Calculated properties

SrLa3Zn2 [P4/mmm], Cu_Zn, 1 in every 8 substituted; r²SCAN (remark: doubtful: the cells may be in different spin or electronic states, so their differences needn't come from the stated change); lattice parameter a 3.824 Å; lattice constant c 13.53 Å; mean dopant-site bond length (CN = 13) 3.433 Å; lattice volume change on a per-atom basis -0.446 %